Crystal & Space group & Case & Functional & Remark & Result \\
\hline
pristine (-111) facet of monoclinic-phase HfO₂ & - & ordered monolayer of the phosphonic acid C11H26NO3P (R-PO(OH)2 → RPO3H* + H*, R = 11-aminoundecyl, H* on a surface anion) & r2SCAN+rVV10 on rev-vdW-DF2 geometries & not checked against measurements; a small difference, which magnifies errors; at one density or more, a proton has passed between the heads, so the equation gives their average form; at one density or more, protons moved, so the layer isn't quite the equation's product & ΔE_rxn per additional molecule for a coverage change from 2.29 to 4.58 nm⁻² (exothermic if negative) -2.9 eV \\
Ru₂Al₃ & I4/mmm & structure type Os₂Al₃, tensile axis ∥ [100], other σij = 0 & r2SCAN & - & ε_trans along [010] at ε_axial = +1% -0.3 %; ε_trans along [010] at ε_axial = +2.5% -0.7 %; ε_trans along [010] at ε_axial = +5% -1.3 %; ε_trans along [010] at ε_axial = +7.5% -1.9 %; ε_trans along [010] at ε_axial = +10% -2.4 %; ε_trans along [010] at ε_axial = +12.5% -3.2 % \\
HCO adsorbed on Mo(110) precovered with 5.3 Cl per nm² & - & 1.12 nm² cell & r2SCAN+rVV10//rev-vdW-DF2 & the same calculation in rev-vdW-DF2 missed its lab check on clean surfaces; the layer rearranges into a higher form than its reference, and a lower one may exist & formation energy (gas-phase references: CH₄, H₂O, H₂) 0.64 eV; change in E_ads with respect to the pristine surface (positive = less strongly bound) 0.39 eV \\
Si–Si bond scission by NH₂O⁻ in water for the silicon model cluster SiH₂(SiH₃)–SiH₃ & - & explicit solvation by 3 further H2O, 1 mol dm⁻³ etchant, by an associative mechanism & LC-ωPBE-D3(BJ)/SMD//B3LYP-D4 & this method missed its lab check & Gibbs free energy of association of the separated reactants into the reactant complex at 25 °C 26.1 kJ mol⁻¹; relative Gibbs energy of TS1 (Si-O formation, 25 °C, separated reactants taken as zero) 29.3 kJ mol⁻¹; relative Gibbs energy of intermediate 1 (adduct, 25 °C, separated reactants = 0) 15.2 kJ mol⁻¹; free energy of the second transition state (Si–Si bond breaking) with respect to the isolated reactants at 25 °C 57.7 kJ mol⁻¹; Gibbs free energy of the second intermediate (bond cleaved, new group on the central atom) relative to the separated reactants at 25 °C 57.4 kJ mol⁻¹; ΔG‡ for H transfer via TS3 measured from the separated reactants at 25 °C 81.1 kJ mol⁻¹ \\
single Mo atom adsorbed on a pseudomorphic Pd bilayer on Ru(0001) & - & - & r2SCAN+rVV10 & functionals disagree on its spin; the added element's arrangement is assumed & nearest-neighbor Pd distance at the saddle point of the minimum-barrier hop 2.43 Å; saddle-point height over the outermost atom of the clean surface, lowest-energy hopping path 1.88 Å; Bader charge at the saddle point of the lowest-barrier hop 0.75 e; abs(ms) of the adatom from Hirshfeld partitioning, saddle point of the lowest-barrier hop 3.22 Bohr magnetons \\
bare Si(100), with buckled dimers (p(2×2)) & - & surface Si atom (bonded to 3 Si, and to O of the adsorbate; 0.5 Å below the adsorbate-free surface's top heavy atom) beside intact adsorbed H2O, coverage 0.85 per nm² & PBEsol ΔSCF on r2SCAN+rVV10 geometries & - & Si 2p3/2 XPS binding energy referred to the vacuum level of the surface before adsorption and calibrated to a single measured peak 105.24 eV; Si 2p3/2 CLS relative to the substrate component 0.90 eV \\
Zn(OAc)(g) + e⁻ → Zn(g) + OAc⁻(g) & - & - & r2SCAN-D4//ωB97X-D3(BJ) & not checked against measurements & thermochemical threshold at 0 K -0.90 eV \\
non-crystalline V₃Si & - & structure obtained by quenching the liquid & PBEsol & a learned potential made the glass & DOS(EF) 0.89 states/(eV atom); energy above the Pm-3n crystal 0.257 eV/atom \\
am-InGaZnO₄ with a surface OH concentration of 6.9 per nm² & - & surface Ga atom (bonded to 3 O, and to F of the adsorbate; 1.2 Å below the adsorbate-free surface's top heavy atom) beside reacted HF (split into F (on Ga) and H (on O)), θ = 0.86 nm⁻² & PBEsol ΔSCF on r2SCAN+rVV10 geometries & its lab check passed, but had no case like this; one small patch, and a learned potential made the glass; the surface is metastable, as it has a lower form; its calibration, in a metal, may not carry over; other products may be lower & Ga 2p3/2 XPS binding energy referred to the vacuum level of the surface before adsorption and calibrated to a single measured peak 1122.12 eV \\
Cu(111) with adsorbed Ni(PF₃)₄ and no other surface species or termination layer & - & coverage 1.14 per nm², reacted: split into NiP3F9 (on Cu) and PF3 (on Cu), 1 Ni-P bond opened & rev-vdW-DF2 & the same calculation in r2SCAN+rVV10 missed its lab check; other products may be lower & reactive adsorption energy relative to the gas-phase molecule (negative = exothermic) -1.29 eV \\
water-induced Si–H scission in the Si model cluster SiH(SiH₃)₂-H under aqueous conditions & - & 3 additional explicit water molecules, pure water, direct pathway without an adduct, not the lowest path found & DLPNO-CCSD(T)/CBS//B3LYP-D4 plus ωB97M-V/SMD solvation & this method missed its lab check & activation free energy at 25 °C (largest rise from the reactants or any earlier minimum) 146.1 kJ mol⁻¹ \\
β-Si₃N₄ & P6₃/m & Pt substituting for Si (Pt_Si), N↑ − N↓ equivalent to 1 μB at q = +1 and 0 μB at q = 0 & HISS + one-dimensional multiphonon theory with HSE06 coupling & depends on where the coupling is taken; such values missed their lab check badly, and real capture can be far faster & direct non-radiative multiphonon capture cross-section for holes at room temperature, defect initially in charge state 0 2.6e-16 cm² \\
amorphous hydrogenated carbon (a-C:H) containing 36 at.% hydrogen (C₉₆H₅₄ model) & - & one He atom, at the bottleneck of a single glass model, 26-ring of C atoms, centered 1.47 Å from the nearest atom of the undeformed glass, closest gas–glass pair He–H at 1.81 Å & rev-vdW-DF2 on r2SCAN+rVV10 geometries & not checked against measurements; the glass is a bond-switching model & activation energy of permeability (peak of the lowest-barrier path across the glass, gas-phase reference) 0.56 eV; migration energy Em (deepest site to the peak of the lowest-barrier path across the glass) 0.62 eV \\
the gas-phase dissociation SnMe3(NCO)⁺ → SnMe3⁺ + NCO & - & - & ωB97M-V//ωB97X-D3(BJ) & not checked against measurements & fragmentation energy at 0 K 1.30 eV \\
alpha-quartz SiO₂ & - & pair made of F substituting for O and a Si monovacancy (F_O–V_Si), lowest-energy configuration for each charge state & HSE06 & not checked against measurements & relaxation volume ΔV_rel of the +1 charge state, Fermi energy at the valence band edge -11.6 Å^3; relaxation volume in charge state +1 with the Fermi level at the conduction band minimum 5.3 Å^3; strain derivative of the defect formation energy, dE_f/dε, for biaxial tension in the (001) plane, q = +1, EF at the VBM 70 meV/%; rate of change of the formation energy with uniaxial-stress tensile strain along [100], q = +1, Fermi energy at the valence band edge, lowest value over orientations -38 meV/%; max. dE_f/dε over orientations (uniaxial stress ∥ [100], tensile ε > 0, q = +1, EF = E_VBM) 121 meV/% \\
gas-phase reaction [Sr(OH)2]2 → 2 Sr(OH)2 & - & - & a collision-limit estimate on r2SCAN-D4//PBE0-D3(BJ) & not checked against measurements & log10 of an upper bound on the high-pressure rate constant in s⁻¹ at 200 °C -9.8; log10 of an upper bound on the high-pressure rate constant in s⁻¹ at 300 °C -5.1; log10 of an upper bound on the high-pressure rate constant in s⁻¹ at 400 °C -1.8 \\
the gas-phase reaction HF + SiH(OSiH3)3 → H2 + SiF(OSiH3)3 & - & second reactant: a molecular model of a hydride; surface modeled: silica & PW6B95-D3(BJ)//ωB97X-D3(BJ) & not checked against measurements & H(products) − H(reactants) at 298 K -144.8 kJ mol⁻¹ \\
AlN(0001) with θ(NH₂) = 0.75 and θ(NH₃) = 0.25 per top-layer Al atom & - & bis(cyclopentadienyl)dimethylhafnium adsorbed, surface cell area 1.00 nm² & rev-vdW-DF2//r2SCAN+rVV10 & not checked against measurements; the polar slab has an unscreened field & molecular E_ads, negative for exothermic adsorption -0.59 eV \\
hydroxylated monoclinic ZrO₂(-111) facet bearing 4.5 bridging OH groups per square nanometer & - & tetrakis(dimethylamido)hafnium adsorbed on a full inhibitor layer of (dimethylamino)trimethylsilane (bound by SiMe3(NMe2) + H* → SiC3H9* + C2H7N; 3.0 per nm²), 1.33 nm² periodic slab, gas held at 10 Pa & transition-state theory on HSE06-D3(BJ)//r2SCAN+rVV10 & not checked against measurements; with estimated vibrations & log₁₀ of the equilibrium fractional surface coverage of the undissociated molecule at 250 °C, reactions excluded -8.6 \\
HCl(ads) on freestanding ML-WS₂ & - & 0.72 intact molecules per nm² & RPA@PBEsol//r2SCAN+rVV10 & not checked against measurements & Ead (negative values indicate attraction to the surface) -0.10 eV \\
gas-phase dissociative electron attachment e⁻ + In(MeCp)Me2 → InMe2⁻ + MeCp & - & - & ωB97M-V//ωB97X-D3(BJ) & not checked against measurements & thermochemical threshold at 0 K 1.27 eV \\
MgIr₃Si₇ & R-3c & r²SCAN geometry & r2SCAN+SOC + Boltzmann transport with a constant relaxation time & the same calculation in r2SCAN missed its lab check on Hall coefficients for a constant mean free path & ordinary Hall coefficient for B ∥ a and ωcτ ≪ 1 at 295 K (RH < 0 for electrons) 7.22 ×10⁻¹⁰ m³/C; ordinary Hall coefficient R0 in the low-field limit (T = 295 K, H ∥ c, negative for electrons) 9.86 ×10⁻¹⁰ m³/C; ordinary Hall effect (OHE) coefficient averaged over orientations at 295 K (weak field, negative for electrons) 8.10 ×10⁻¹⁰ m³/C \\
non-crystalline In₂O₃ & - & O atom (bonded to 4 In; 2.58 Å from the defect) at interstitial H (charge -1; as H on metal; nearest metals In at 1.8 Å, In at 2.3 Å, In at 2.5 Å, In at 2.5 Å and In at 3.2 Å) & LAK on r2SCAN geometries & such values missed their lab check; a learned potential made the glass; usually not the lowest form at this charge & ¹⁷O quadrupole coupling C_Q (eQV_zz/h) -2.56 MHz \\
gaseous IrO3⁺ & - & singlet, cation of: iridium trioxide & ωB97X-D3(BJ) & - & Hirshfeld charge of the iridium atom 1.03 e; partial charge per O atom (Hirshfeld) -0.01 e \\